We ran DFT (r2SCAN) on Hf1 Se1 [I4_1md, tetragonal] and found that its mean Bader basin volume (Hf) is 16.0 Å³ and its mean Bader basin volume (Se) is 22.7 Å³.
When NH4AlI4 [I41/a] is calculated with r2SCAN+rVV10, the mean Bader basin volume (N) is 16.6 Å³, the mean Bader basin volume (H) is 3.4 Å³, the mean Bader basin volume (Al) is 6.7 Å³ and the mean Bader basin volume (I) is 53.9 Å³.
We ran r2SCAN+rVV10 on Ac1 Cs1 Se4 Si1 [P2_1/m, monoclinic] and found that its mean Bader basin volume (Cs) is 39.2 Å³, its mean Bader basin volume (Ac) is 25.4 Å³, its mean Bader basin volume (Si) is 7.9 Å³ and its mean Bader basin volume (Se) is 37.9 Å³.
When Hg1 Ir2 Lu3 [P4/mmm, tetragonal] is calculated with DFT (r2SCAN), the mean Bader basin volume (Lu) is 14.0 Å³, the mean Bader basin volume (Ir) is 25.7 Å³ and the mean Bader basin volume (Hg) is 28.2 Å³.
We ran DFT (r2SCAN) on trigonal K3NaCr2O8 and found that its mean Bader basin volume (K) is 19.2 Å³, its mean Bader basin volume (Na) is 7.9 Å³, its mean Bader basin volume (Cr) is 7.1 Å³ and its mean Bader basin volume (O) is 17.4 Å³.
When Fe2 Li1 N3 Sr2 [C2/c, monoclinic] is calculated with DFT (r2SCAN), the mean Bader basin volume (Li) is 3.5 Å³, the mean Bader basin volume (Sr) is 18.4 Å³, the mean Bader basin volume (Fe) is 16.0 Å³ and the mean Bader basin volume (N) is 16.7 Å³.
When SnSe [Fmm2] is calculated with r2SCAN+rVV10, the mean Bader basin volume (Sn) is 25.9 Å³ and the mean Bader basin volume (Se) is 31.6 Å³.
When Tm2Ni2Al [Immm] is calculated with DFT (r2SCAN), the mean Bader basin volume (Tm) is 16.2 Å³, the mean Bader basin volume (Ni) is 20.7 Å³ and the mean Bader basin volume (Al) is 15.1 Å³.
We ran r2SCAN+rVV10 on Br20 Ge1 Rb8 Zr6 [Fm-3m, cubic] and found that its mean Bader basin volume (Rb) is 29.1 Å³, its mean Bader basin volume (Zr) is 15.0 Å³, its mean Bader basin volume (Ge) is 25.0 Å³ and its mean Bader basin volume (Br) is 39.5 Å³.
When V2FeNi9 [P4/mmm] is calculated with DFT (r2SCAN), the mean Bader basin volume (V) is 9.1 Å³, the mean Bader basin volume (Fe) is 10.2 Å³ and the mean Bader basin volume (Ni) is 11.4 Å³.
When K1 Se4 Ta1 Tl2 [I-42m, tetragonal] is calculated with r2SCAN+rVV10, the mean Bader basin volume (K) is 21.5 Å³, the mean Bader basin volume (Tl) is 31.3 Å³, the mean Bader basin volume (Ta) is 16.0 Å³ and the mean Bader basin volume (Se) is 36.4 Å³.
We ran DFT (r2SCAN) on C3 Mn1 Y3 [Cmcm, orthorhombic] and found that its mean Bader basin volume (Y) is 15.0 Å³, its mean Bader basin volume (Mn) is 14.9 Å³ and its mean Bader basin volume (C) is 17.3 Å³.
We ran DFT (r2SCAN) on Au8 Ca3 In1 [R3m, rhombohedral] and found that its mean Bader basin volume (Ca) is 13.9 Å³, its mean Bader basin volume (Au) is 23.1 Å³ and its mean Bader basin volume (In) is 23.5 Å³.
We ran DFT (r2SCAN) on Ag1 Ir2 Sn4 [R-3m, rhombohedral] and found that its mean Bader basin volume (Ir) is 23.5 Å³, its mean Bader basin volume (Ag) is 21.1 Å³ and its mean Bader basin volume (Sn) is 20.6 Å³.
When Fe3 Ta2 Y1 [P4/mmm, tetragonal] is calculated with DFT (r2SCAN), the mean Bader basin volume (Y) is 15.7 Å³, the mean Bader basin volume (Ta) is 14.8 Å³ and the mean Bader basin volume (Fe) is 16.4 Å³.
We ran DFT (r2SCAN) on VRhSb [F-43m] and found that its mean Bader basin volume (V) is 11.7 Å³, its mean Bader basin volume (Rh) is 20.8 Å³ and its mean Bader basin volume (Sb) is 23.3 Å³.
We ran r2SCAN+rVV10 on I1 Nb1 S1 [F-43m, cubic] and found that its mean Bader basin volume (Nb) is 14.2 Å³, its mean Bader basin volume (S) is 26.6 Å³ and its mean Bader basin volume (I) is 35.7 Å³.
When Ag1 O2 Pd1 [Pmmm, orthorhombic] is calculated with DFT (r2SCAN), the mean Bader basin volume (Ag) is 16.5 Å³, the mean Bader basin volume (Pd) is 16.4 Å³ and the mean Bader basin volume (O) is 10.8 Å³.
When Ca1 F4 Pd1 [P2_1/c, monoclinic] is calculated with DFT (r2SCAN), the mean Bader basin volume (Ca) is 11.7 Å³, the mean Bader basin volume (Pd) is 14.9 Å³ and the mean Bader basin volume (F) is 13.7 Å³.
We ran DFT (r2SCAN) on Cs5PaF9 [Cmc21] and found that its mean Bader basin volume (Cs) is 34.6 Å³, its mean Bader basin volume (Pa) is 16.2 Å³ and its mean Bader basin volume (F) is 16.3 Å³.
We ran DFT (r2SCAN) on GaTi4Se8 [R-3m] and found that its mean Bader basin volume (Ga) is 16.9 Å³, its mean Bader basin volume (Ti) is 9.8 Å³ and its mean Bader basin volume (Se) is 30.5 Å³.
When Ir1 Pt3 Sn4 Sr2 [P-4m2, tetragonal] is calculated with DFT (r2SCAN), the mean Bader basin volume (Sr) is 18.9 Å³, the mean Bader basin volume (Ir) is 25.5 Å³, the mean Bader basin volume (Pt) is 27.2 Å³ and the mean Bader basin volume (Sn) is 20.8 Å³.
When Au3 Ba1 Cu2 [P6/mmm, hexagonal] is calculated with DFT (r2SCAN), the mean Bader basin volume (Ba) is 24.9 Å³, the mean Bader basin volume (Cu) is 13.5 Å³ and the mean Bader basin volume (Au) is 22.7 Å³.
When Ba1 Ir1 Sn1 [P2_1/c, monoclinic] is calculated with DFT (r2SCAN), the mean Bader basin volume (Ba) is 28.7 Å³, the mean Bader basin volume (Ir) is 30.3 Å³ and the mean Bader basin volume (Sn) is 30.0 Å³.